First-principles data

gaseous PdCl2(cod)⁻, doublet, rearranged, anion of: dichloro(1,5-cyclooctadiene)palladium | ωB97X-D3(BJ) | shortest palladium–chlorine distance 2.387 Å | shortest palladium–carbon distance 2.299 Å